{"compound": "orthorhombic ZrVCu6 intermetallic", "space_group": "No. 25", "method": "MACE-MPA-0 (machine-learned potential)", "volume [Å³ per atom]": 13.6}
{"compound": "CuAsN2", "space_group": "I-42d", "method": "DFT-LDA", "volume [Å³ per atom]": 10.8}
{"compound": "cubic barium bismuth tantalum sulfide (Ba2BiTaS6)", "space_group": "No. 225", "system": "at 4 gigapascals", "method": "DFT (PBEsol)", "volume [Å³ per atom]": 24.7}
{"compound": "tetragonal magnesium zinc oxide (MgZnO2)", "space_group": "No. 115", "method": "DFT (r2SCAN)", "volume [Å³ per atom]": 11.8}
{"compound": "hexagonal TiGeC2", "space_group": "No. 186", "system": "(0001) biaxial strain, ε = +1.6%", "method": "DFT-LDA", "volume [Å³ per atom]": 12.5}
{"compound": "monoclinic scandium aluminum nitride (ScAlN2)", "space_group": "No. 12", "method": "DFT-LDA", "volume [Å³ per atom]": 9.6}
{"compound": "In2GaAs2Sb", "space_group": "P3m1", "method": "SevenNet-l3i5 (machine-learned potential)", "volume [Å³ per atom]": 30.0}
{"compound": "cubic magnesium zinc scandium selenide (MgZnSc4Se8)", "space_group": "No. 216", "method": "DFT (PBEsol)", "volume [Å³ per atom]": 23.7}